FeS$_{2}$Ti [P-3m1], (10-10) face, 5.8-Å-thick slab | vdW-DF2 (remark: doubtful) | magnetization M: 0.54 μB/atom